With ωB97M-V//ωB97X-D3(BJ), we obtain for the gas-phase abstraction Ru(CH3)Cp(CO)2 + CH3 → Ru(CH2)Cp(CO)2 + CH4 (remark: this method missed its lab check on transition metals' reaction enthalpies) an enthalpy change of the reaction at 298 K of -22.9 kJ mol⁻¹, a Gibbs free energy of reaction at 100 °C and 1 bar of -25.4 kJ mol⁻¹, a Gibbs free energy of reaction at 200 °C and 1 bar of -25.9 kJ mol⁻¹, a Gibbs free energy of reaction at 300 °C and 1 bar of -26.4 kJ mol⁻¹ and a Gibbs free energy of reaction at 400 °C and 1 bar of -26.8 kJ mol⁻¹.

Calculations on the Ge_Al–Ga_Al center in alpha-aluminium oxide (charge 0, spin 1/2, about C3 symmetry, nucleus: Ga with 6 O at 1.90 to 2.05 Å, part of the defect, 2.79 Å from the atom with the most spin) with DD-PBE0 on HSE06 geometries (remark: this charge is never the stable one; the isotropic part lacks core polarization) yield an A_iso(⁶⁹Ga) of -8.77 MHz and an axial hyperfine coupling constant b of ⁶⁹Ga (with A∥ = a + 2b) of 0.53 MHz.

Calculations on the O_i–O_i center in cubic yttrium(III) oxide (charge -2, C1 symmetry, local vibrational mode: the 2nd highest of 4) with r²SCAN (remark: may lie within the host's longitudinal optical band) yield a fractional contribution to the kinetic energy of the mode from one oxygen atom located 2.59 Å from the defect oxygen of 0.30, a kinetic energy distribution (KED) fraction of the mode for the defect O nearest Y of 0.23, a fractional contribution to the kinetic energy of the mode from one oxygen atom located 2.64 Å from the defect oxygen of 0.09, a fractional contribution to the kinetic energy of the mode from one oxygen atom located 2.63 Å from the defect oxygen of 0.09, a fractional contribution to the kinetic energy of the mode from one oxygen atom located 2.69 Å from the defect oxygen of 0.05 and an angle between ⟨110⟩ and the displacement of the defect O atom closest to Y of 7 degrees.

With r²SCAN on HSE06 geometries, we obtain for the Y_Zr–Ta_Zr center in baddeleyite (zirconium oxide) (charge +1, spin 1/2, about C1 symmetry, nucleus: O with 3 Zr at 2.03 to 2.18 Å, 2.77 Å from the atom with the most spin) a ¹⁷O quadrupole coupling constant of -1.49 MHz and a net spin within the atom's Voronoi cell of 0.075 electrons.

Calculations on the reaction P-O + HBr → P-Br + H-O of one molecule with one P-O bond in phosphosilicate glass with one P to eight Si (modelled as Si32P4O74) (at one 1.55 Å bond picked as typical, with the attacked P bonded to 4 O, and the leaving O to 1 P and 1 Si at an angle of 152° to the bond) with r²SCAN on r²SCAN+rVV10 geometries (remark: not checked against measurements; the glass is a bond-switching model) yield a relative energy ΔE of the reactant complex (free gas + empty glass = 0) of 0.26 eV.

Calculations on a Zn atom (neighbours O at 1.93, 1.98, 1.99 and 2.02 Å; nearest metal In at 2.93 Å) in amorphous multicomponent oxide with In, Ga and Zn cations in a mole ratio of 3:2:1 (non-defective cell, melt-quench realization 7) with r²SCAN ΔSCF (remark: not checked against measurements; a learned potential made the glass) yield a Zn 2p binding energy relative to the average for zinc in the defect-free film of 0.23 eV.

With HSE06 on r²SCAN geometries, we obtain for a Zn atom (bonded to 4 O and 1 H; to 5 O without the defect; 1.99 Å from the defect) at an O vacancy holding two H (charge 0; as two H on metals; the missing O was bonded to 3 In and 1 Zn; nearest metals In at 2.0 Å, Zn at 2.3 Å, In at 2.5 Å, In at 2.5 Å and Zn at 2.6 Å) in amorphous multicomponent oxide with In, Ga and Zn cations in a mole ratio of 2:1:3 (remark: such values missed their lab check; a learned potential made the glass) a ⁶⁷Zn quadrupolar coupling constant C_Q of -16.1 MHz.

Calculations on the reaction ZrBr4* → ZrBr3* + Br* on Al-terminated D023-ZrAl3(110) with rev-vdW-DF2 (remark: this method missed its lab check) yield a forward activation barrier from the adsorbed reactant of 0.79 eV and an ETS relative to the gas-phase reactant of -1.74 eV.

With RPBE//r²SCAN+rVV10, we obtain for the reaction CH3Cl(g) → CH3* + Cl* (dissociative adsorption) at two neighbouring atoms of a step's edge (bare C and bare C) on otherwise H-passivated 4H-SiC(0001) surface with bilayer-high steps (2.62 nm² simulation cell) (remark: r2SCAN+rVV10 missed its lab check on barriers; a higher saddle may lie on the way; a spin crossing wasn't calculated) an apparent barrier referenced to separated reactants of 1.59 eV and a reverse barrier of 3.33 eV.

Calculations on cyclo[C(CHCH2)CHCHCHCH]* + * → cyclo[C(CHCH)CHCHCHCH]* + H* over Rh(100) with rev-vdW-DF2 (remark: this method missed its lab check) yield a forward activation barrier from the adsorbed reactant of 0.51 eV.

Calculations on SiCl4(ads) → SiCl3(ads) + Cl(ads) on TaSi2(10-12) (Si termination, Br precoverage 6.5 nm⁻²) (periodic surface cell of 1.53 square nanometres) with harmonic transition-state theory on r²SCAN+rVV10//rev-vdW-DF2 (remark: the same calculation in rev-vdW-DF2 missed its lab check on clean surfaces' barriers; the barrier may be too high, as the path starts above the reactants' lowest state; the layer rearranges into a higher form than its reference, and a lower one may exist; DFT didn't follow the whole path; may be too fast, as any rise to the separated fragments isn't counted) yield a decadic logarithm of the forward rate coefficient in s⁻¹ at 200 °C of -15.0, a decadic logarithm of the forward rate coefficient in s⁻¹ at 300 °C of -10.3, a decadic logarithm of the forward rate coefficient in s⁻¹ at 400 °C of -7.0 and a log10 of the reactive sticking probability at 300 °C, assuming no blocking by the layer of -23.0.

Calculations on Ba on Hf's site next to Nb on Hf's site in monoclinic HfO2 (space group P21/c) (in its lowest form at each charge) with DD-r²SCAN (remark: the supercell may bias an open shell's anisotropy; not checked against measurements) yield a lowest principal value of the elastic dipole tensor for q = -2, EF = E_VBM (positive = expansive) of 14.6 eV, a second-largest principal value of the elastic dipole tensor Pij at q = -2 with the Fermi level at the valence band edge (positive sign for expansion) of 24.9 eV and a largest principal value of the elastic dipole tensor in charge state -2 with the Fermi level at the VBM (positive for lattice expansion) of 35.9 eV.

Calculations on an In atom (bonded to 4 O; 3.92 Å from the defect) at interstitial H (charge -1; as H on metal; nearest metals Zn at 1.7 Å, Ga at 2.0 Å, Zn at 2.0 Å, Ga at 3.1 Å and Zn at 3.2 Å) in amorphous In-Ga-Zn oxide (In:Ga:Zn = 2:1:2) with LAK on r²SCAN geometries (remark: such values missed their lab check, which had only other elements; a learned potential made the glass; usually not the lowest form at this charge) yield a nuclear quadrupole interaction constant C_Q(¹¹⁵In) of 275 MHz.

With r²SCAN, we obtain for Zn at the Σ3(111)[1-10] coherent twin boundary in fcc Ir (dopant on Ir site, 3.12 dopant atoms/nm²) a minimum Zn–Ir separation of 2.71 angstrom, a Bader charge of the Zn solute of 0.68 e and a segregation-induced normal expansion of the grain boundary, relative to the undecorated boundary of -0.01 angstrom.

With harmonic transition-state theory on optB88-vdW//rev-vdW-DF2, we obtain for the reaction SiH3Cl* → SiH3* + Cl* on Co/Si-terminated CoSi(100) precovered with 8.5 Cl per nm² (periodic surface cell of 1.17 square nanometres) (remark: the same calculation in rev-vdW-DF2 missed its lab check on clean surfaces' barriers; the surface itself rearranges; an adsorbed state may be short-lived; the saddle has no imaginary mode on a rigid slab; the layer rearranges into a higher form than its reference, and a lower one may exist) a decadic logarithm of the forward rate coefficient in s⁻¹ at 200 °C of -29.0, a decadic logarithm of the forward rate coefficient in s⁻¹ at 300 °C of -22.2 and a decadic logarithm of the forward rate coefficient in s⁻¹ at 400 °C of -17.4.

Calculations on the reaction of [WO(OH)3(H2O)2] with C2H5NO2 in water to give [WO(C2H4NO2)(OH)2(H2O)] and 2 H2O (ligand, in any protonation state: glycinate) with ωB97M-V/SMD//B3LYP-D4 with no outer waters (remark: not checked against measurements, and ωB97M-V/SMD's mean absolute error on binding constants is 9.3 log units) yield a decadic logarithm of Keq at 25 °C of 5.9 and a standard reaction free energy ΔG° at 25 °C of -33.6 kJ mol⁻¹.

Calculations on a surface Cu atom (bonded to H and 7 Cu, and to Si of the adsorbate; 0.1 Å above the adsorbate-free surface's top heavy atom; one of 2 alike) beside the adsorbed product of the step SiH2Cl2 → SiH2Cl* + Cl* on bare Cu(110) (coverage 0.93 per nm²) with RPBE ΔSCF on r²SCAN+rVV10 geometries (remark: its lab check passed, but had no case like this; the product may have lower forms) yield an EB(Cu 2p3/2) (EF = 0, calibrated to one experimental line) of 933.06 eV and a Cu 2p3/2 core-level shift with respect to the substrate line of 0.25 eV.

Calculations on a Ga atom (bonded to 4 O; 3.28 Å from the defect) at an O vacancy (charge 0; the missing O was bonded to 2 In and 1 Ga; nearest metals In at 1.6 Å, Ga at 1.8 Å, In at 2.7 Å, Ga at 3.0 Å and Ga at 3.3 Å) in amorphous In-Ga oxide (In:Ga = 1:2) with LAK on r²SCAN geometries (remark: such values missed their lab check; a learned potential made the glass; the sign means little, as η is near 1) yield a ⁷¹Ga QCC (C_Q) of -15.1 MHz.

With PBEsol, we obtain for (Nb_Mg)_1(Li_Mg)_3 in rock-salt MgO, 16-f.u. cell (lowest arrangement found, stress-free, space group Fmm2, pseudocubic axes a ≤ b ≤ c) (remark: not checked against measurements) an a-axis lattice constant of 4.196 angstrom, a b-axis lattice constant of 4.236 angstrom, a cell parameter along the c axis of 4.236 angstrom, a V/f.u. of 18.82 Å^3 and a max(abs(α − 90°), abs(β − 90°), abs(γ − 90°)) of 0.2 degrees.

Calculations on the gas-phase dissociation Te(NEt2)(OH) → Te(OH) + NEt2 with ωB97M-V//ωB97X-D3(BJ) (remark: not checked against measurements) yield a bond dissociation energy at 0 K of 1.92 eV.

With r²SCAN on HSE06 geometries, we obtain for the O_As–As_Ga center in zinc-blende gallium(III) arsenide (space group F-43m) (charge 0, spin 1/2, about C3v symmetry, nucleus: As with 4 Ga at 2.45 to 2.48 Å, 8.31 Å from the atom with the most spin, mean of 6 alike) (remark: this charge is never the stable one; the cell is far too small for this state; the isotropic part lacks core polarization; in a test radical the isotropic part was over 25% off the all-electron value) an isotropic part of the ⁷⁵As hyperfine interaction of 60.2 MHz and a ⁷⁵As anisotropic hyperfine constant b (A∥ = a + 2b) of 2.57 MHz.

With optB88-vdW//rev-vdW-DF2, we obtain for MoO2Br2 adsorbed on the Si-terminated Mo3Si(110) surface pre-covered by 11.8 O nm⁻² (periodic surface cell of 1.35 square nanometres) (remark: the same calculation in rev-vdW-DF2 missed its lab check on clean surfaces; the surface itself rearranges; the layer rearranges into a higher form than its reference, and a lower one may exist; it may split as it lands; the layer has a lower arrangement that the search missed) a weakening of adsorption relative to the clean surface (positive if weaker) of 1.05 eV.

With rev-vdW-DF2, we obtain for an ordered monolayer of the sulfonic acid C10H5F17O3S (R-SO3H → RSO3* + H*, R = 1H,1H,2H,2H-perfluorodecyl, H* on a surface anion) on bare rutile TiO2(110) (surface density 3.49 molecules per nm², 2 in each cell) (remark: this kind of calculation missed its lab check; sensitive to the slab's thickness; such tilts were far too large) an average tilt of the tails away from the perpendicular to the surface of 18 degrees.

Calculations on the reaction O-H* + InCl3 → O-InCl2* + HCl (first ligand exchange) on hydroxylated w-ZnO(0001) with 5.6 bridging OH nm⁻² (computational cell spanning 1.08 nm^2) with rev-vdW-DF2//r²SCAN+rVV10 (remark: r2SCAN+rVV10 missed its lab check on barriers; the polar slab has an unscreened field; the saddle may be that of another motion) yield an E_act, referenced to an intermediate of 2.16 eV, an E(TS) − E(separated reactants) of -1.17 eV, a reverse barrier from an intermediate of 1.02 eV and an effective barrier with desorption included (largest climb from any state to a later one along the reaction path) of 2.49 eV.